Computed values

Task: estimate the DFT-HSE06 result for hexagonal ZrReSi [P-62m] (r2SCAN structure).
Answer: (ρ₀λ)_a, constant mean free path 61.1 ×10⁻¹⁶ Ω m², ρλ along the c axis at constant λ 21.0 ×10⁻¹⁶ Ω m² and ρ0λ from the directionally averaged conductivity in the constant-mean-free-path approximation 37.3 ×10⁻¹⁶ Ω m²

Q: What does PBEsol ΔSCF on r2SCAN+rVV10 geometries give for a surface Mo atom (bonded to O and 10 Mo, and to 2 C of the adsorbate; 1.1 Å below the adsorbate-free surface's top heavy atom) beside intact adsorbed C2H4 on Mo(110) surface with a 1/2 ML (2×1) oxygen overlayer in threefold sites (coverage 0.89 per nm²) (remark: a bond of the surface opens)?
A: The EB(Mo 3d5/2) (EF = 0, calibrated to one experimental line) is 228.03 eV and the Mo 3d5/2 chemical shift referenced to the substrate's own Mo 3d5/2 line is 0.13 eV.